Simulation summary

Y₃Zn₂In₉ (Immm) by r2SCAN meta-GGA → 4d-projected electron count per Y site in the occupied bands 2.2, occupied Y 4d band center relative to the Fermi level -2.14 eV, 3d-projected electron count per Zn site in the occupied bands 10, occupied Zn 3d band center relative to the Fermi level -7.92 eV, 5s-projected electron count per In site in the occupied bands 1.1, occupied In 5s band center relative to the Fermi level -6.11 eV
Cs₄MnAs₂S₈ (P1̄) by r2SCAN+rVV10 → 5p-projected electron count per Cs site in the occupied bands 6.0, centre of gravity of the occupied Cs 5p states with respect to the top of the valence band -8.10 eV, 3d-projected electron count per Mn site in the occupied bands 5.3, centre of gravity of the occupied Mn 3d states with respect to the top of the valence band -2.41 eV, 4s-projected electron count per As site in the occupied bands 1.4, centre of gravity of the occupied As 4s states with respect to the top of the valence band -13.36 eV
HfPd₅In₄ (P4/mmm) by r2SCAN meta-GGA → 5p-projected electron count per In site in the occupied bands 2.1, occupied In 5p band center relative to the Fermi level -3.75 eV
ordered Ga₀.₃₇₅Al₀.₆₂₅ (Cmmm) by r2SCAN meta-GGA → 4s-projected electron count per Ga site in the occupied bands 1.2, occupied Ga 4s band center relative to the Fermi level -5.75 eV, 4p-projected electron count per Ga site in the occupied bands 2.1, occupied Ga 4p band center relative to the Fermi level -4.48 eV, 3p-projected electron count per Al site in the occupied bands 1.9, occupied Al 3p band center relative to the Fermi level -4.79 eV
Sc₄CSb₂N (P3̄m1) by r2SCAN meta-GGA → 3d-projected electron count per Sc site in the occupied bands 1.8, occupied Sc 3d band center relative to the Fermi level -2.71 eV, 2p-projected electron count per C site in the occupied bands 3.5, occupied C 2p band center relative to the Fermi level -2.36 eV, 5s-projected electron count per Sb site in the occupied bands 1.7, occupied Sb 5s band center relative to the Fermi level -9.92 eV
CrRhSbO₆ (P4₂nm) by r2SCAN+U → 5p-projected electron count per Sb site in the occupied bands 1.0, centre of gravity of the occupied Sb 5p states with respect to the top of the valence band -6.15 eV, 2p-projected electron count per O site in the occupied bands 5.0, centre of gravity of the occupied O 2p states with respect to the top of the valence band -4.15 eV
VFe₄Ga₃ (Fmmm) by r2SCAN meta-GGA → 3d-projected electron count per V site in the occupied bands 3.9, occupied V 3d band center relative to the Fermi level -2.18 eV, 3d-projected electron count per Fe site in the occupied bands 6.8, occupied Fe 3d band center relative to the Fermi level -2.55 eV, 4s-projected electron count per Ga site in the occupied bands 1.1, occupied Ga 4s band center relative to the Fermi level -7.74 eV
C₁₄H₈Br₂F₂O₂ (P2₁/c) by r2SCAN+rVV10 → 4p-projected electron count per Br site in the occupied bands 5.0, centre of gravity of the occupied Br 4p states with respect to the top of the valence band -2.23 eV, 2p-projected electron count per F site in the occupied bands 5.3, centre of gravity of the occupied F 2p states with respect to the top of the valence band -6.52 eV
YTiCo₂ (P4/mmm) by r2SCAN meta-GGA → 4d-projected electron count per Y site in the occupied bands 2.4, occupied Y 4d band center relative to the Fermi level -1.92 eV, 3d-projected electron count per Ti site in the occupied bands 3.0, occupied Ti 3d band center relative to the Fermi level -1.90 eV, 3d-projected electron count per Co site in the occupied bands 7.8, occupied Co 3d band center relative to the Fermi level -2.00 eV
LaAu₃Zn₉ (C2/m) by r2SCAN meta-GGA → 5d-projected electron count per La site in the occupied bands 3.1, occupied La 5d band center relative to the Fermi level -2.12 eV, 4f-projected electron count per La site in the occupied bands 0.2, occupied La 4f band center relative to the Fermi level -2.06 eV, 5d-projected electron count per Au site in the occupied bands 9.7, occupied Au 5d band center relative to the Fermi level -5.24 eV
Rb₃Ac₂PuSe₆ (C2/m) by r2SCAN+rVV10 → 4p-projected electron count per Rb site in the occupied bands 6.0, centre of gravity of the occupied Rb 4p states with respect to the top of the valence band -11.06 eV, 6d-projected electron count per Ac site in the occupied bands 1.8, 5f-projected electron count per Ac site in the occupied bands 0.4, centre of gravity of the occupied Ac 5f states with respect to the top of the valence band -2.51 eV, 6d-projected electron count per Pu site in the occupied bands 2.0
BaAuScTe₃ (Pnma) by r2SCAN+rVV10 → 5p-projected electron count per Ba site in the occupied bands 6.0, centre of gravity of the occupied Ba 5p states with respect to the top of the valence band -13.84 eV, 5d-projected electron count per Au site in the occupied bands 9.8, centre of gravity of the occupied Au 5d states with respect to the top of the valence band -4.39 eV, 3d-projected electron count per Sc site in the occupied bands 1.7, centre of gravity of the occupied Sc 3d states with respect to the top of the valence band -2.67 eV
Lu₂Co₃Ga₉ (Cmcm) by r2SCAN meta-GGA → 5d-projected electron count per Lu site in the occupied bands 2.5, occupied Lu 5d band center relative to the Fermi level -2.98 eV, 4f-projected electron count per Lu site in the occupied bands 14, occupied Lu 4f band center relative to the Fermi level -4.93 eV, 3d-projected electron count per Co site in the occupied bands 8.0, occupied Co 3d band center relative to the Fermi level -1.50 eV
TlIn₄Cl₅ (I4/m) by r2SCAN+rVV10 → 3p-projected electron count per Cl site in the occupied bands 5.4, centre of gravity of the occupied Cl 3p states with respect to the top of the valence band -3.47 eV
NbV₂Pd₆ (C2/m) by r2SCAN meta-GGA → 4d-projected electron count per Nb site in the occupied bands 4.0, occupied Nb 4d band center relative to the Fermi level -2.97 eV, 3d-projected electron count per V site in the occupied bands 3.7, occupied V 3d band center relative to the Fermi level -1.81 eV, 4d-projected electron count per Pd site in the occupied bands 9.2, occupied Pd 4d band center relative to the Fermi level -3.46 eV
C₂₂H₃₈N₂O₆S₂ (P1̄) by r2SCAN+rVV10 → 2p-projected electron count per C site in the occupied bands 3.0, centre of gravity of the occupied C 2p states with respect to the top of the valence band -4.43 eV, 1s-projected electron count per H site in the occupied bands 0.6, centre of gravity of the occupied H 1s states with respect to the top of the valence band -4.82 eV, 2p-projected electron count per O site in the occupied bands 4.9, centre of gravity of the occupied O 2p states with respect to the top of the valence band -2.91 eV